Na2OsO4 (P-62m, hexagonal), free holes / HSE06 with spin–orbit coupling / S (600 K, doping 1e+18 cm⁻³) 788 μV K⁻¹ / S (600 K, doping 1e+19 cm⁻³) 589 μV K⁻¹ / S (600 K, doping 1e+20 cm⁻³) 392 μV K⁻¹ / S (600 K, doping 1e+21 cm⁻³) 198 μV K⁻¹
CaYCuSe2S (Cmcm, orthorhombic), conduction electrons / HSE06 with spin–orbit coupling / S (600 K, doping 1e+18 cm⁻³) -528 μV K⁻¹ / S (600 K, doping 1e+19 cm⁻³) -331 μV K⁻¹ / S (600 K, doping 1e+20 cm⁻³) -150 μV K⁻¹ / S (600 K, doping 1e+21 cm⁻³) -43 μV K⁻¹